Simulation summary

compound & symmetry & case & functional & remark & result \\
\hline
LiBSe$_2$ & I$\bar{4}$2d, #122 & at 4.5 GPa & r2SCAN+D3(BJ) & - & lowest q = 0 optical phonon frequency ν$_{opt}$ (minus sign if imaginary) 95.16 cm-1; average electronic part of the relative permittivity 5.955; direction-averaged n(0) 2.440; birefringence n$_∥$ − n$_⊥$ relative to the optic axis -0.011 \\
lutetium thallium indium chloride (LuTl$_2$InCl$_6$) & R3, #146 & - & mBEEF & - & CBM effective mass 2.57 mₑ \\
cesium tantalum fluoride (CsTaF$_6$) & Fm$\bar{3}$m, #225 & - & r²SCAN & - & E$_f$ -3.50 eV atom⁻¹ \\
intermetallic HfRhPtAu & Pmmm, #47 & - & LDA & - & bulk modulus 260 GPa \\
barium nickel bismuth oxide (BaNiBiO$_6$) & P312, #149 & - & r²SCAN & without LO-TO splitting & highest phonon wavenumber at q = 0 (without LO–TO splitting) 600 cm-1 \\
BaCa$_8$As$_2$P$_4$ & P1, #1 & - & WC & doubtful: it includes the strain energy of another functional's geometry & E$_f$ -1.14 eV atom⁻¹ \\
Tl$_2$HSCl & P4mm, #99 & - & r²SCAN & doubtful: two programs disagree under PBEsol & direction-averaged n(0) 2.325 \\
magnesium indium tin oxide (MgIn$_2$SnO$_6$) & R3, #146 & +0.5% uniaxial strain along [1-100] & r²SCAN & - & lowest q = 0 optical phonon frequency ν$_{opt}$ (minus sign if imaginary) 138.9 cm-1; average electronic part of the relative permittivity 4.023; direction-averaged n(0) 2.006 \\
intermetallic ScNi$_4$Al & Cmmm, #65 & - & HSE03 & - & N(E) within ~0.2 eV of E$_F$ 0.380 states/eV per atom \\
lutetium lithium gallium sulfide (LuLi$_2$GaS$_4$) & I$\bar{4}$, #82 & - & r²SCAN & - & directional harmonic mean hole mass ⟨1/m$_h$*⟩⁻¹ 2.834 mₑ \\
hexagonal close-packed Ru & - & +2% uniaxial strain along [1-100], other dimensions held & HSE & without LO-TO splitting & highest phonon wavenumber at q = 0 (without LO–TO splitting) 253 cm-1 \\
Al$_6$P$_2$AsSb$_3$ & P3m1, #156 & on the lattice of Ga6P2AsSb3 & GW (G0W0 from r2SCAN) & - & calculated electronic band gap 1.19 eV \\
CaCuTeF & P4/nmm, #129 & - & HSE & - & E$_f$ -2.04 eV atom⁻¹ \\
lanthanum gold zinc germanide (LaAuZn$_2$Ge) & Imm2, #44 & - & GGA-PBEsol & - & electrical resistivity at 300 K 21.0 uOhm cm \\
HfRuNiSi2 & I-4m2 & - & GAM & - & N(E) within ~0.2 eV of E$_F$ 0.449 states/eV per atom; shear modulus (VRH average) 114.1 GPa; VRH Young's modulus 292.4 GPa; single-crystal elastic constant C11 299.1 GPa; single-crystal elastic constant C12 201.0 GPa; single-crystal elastic constant C13 156.4 GPa \\
rhenium iron boride (Re$_3$FeB$_4$) & Pm, #6 & - & GGA-PBEsol & - & VRH Poisson's ratio 0.314; longitudinal acoustic velocity (polycrystalline average) 6.198 km/s; polycrystalline shear wave velocity 3.228 km/s; Debye temperature (elastic) 509.6 K \\